crystal & system & theory & remark & core-level Ru 3d5/2 binding energy (from the Fermi level, calibrated to one measured line) [eV] & core-level Ru 3d5/2 binding-energy shift (relative to the substrate's own line) [eV] \\
\hline
(2×2)-O/Ru(0001) (0.25 ML, hcp hollow) & surface Ru atom (bonded to 9 Ru, and to Cl of the adsorbate; 1.2 Å below the adsorbate-free surface's top heavy atom; one of 3 alike) beside the adsorbed product of the step Si2Cl6 → SiCl3* + SiCl3* (SiCl3 = trichlorosilyl), coverage = 0.99/nm2 & RPBE ΔSCF on r2SCAN+rVV10 geometries & its lab check passed, but had no case like this; the product may have lower forms & 279.67 & -0.32 \\